gaseous MoBr2(CO)3, name: dibromotricarbonylmolybdenum by r2SCAN-D4//ωB97X-D3(BJ) (remark: not checked against measurements) => vertical detachment energy of the anion 3.78 eV